DFT results

Formula & Space group & Case & Theory & Remark & CBM effective mass [mₑ] \\
\hline
Mo4S5TeSe2 & Pm & - & LDA & doubtful & 0.80 \\
Bi2ScAlO6 & I4/m & - & PBE & - & 0.26 \\
CsPbBrCl$_2$ perovskite & P4/mmm & - & PBE & - & 0.23 \\
ZrSSe & C2/m & two-dimensional (2D) nanosheet, layer number N = 1 & LDA & doubtful: the k-points may have missed a band edge, or a crossing of bands & 0.44 \\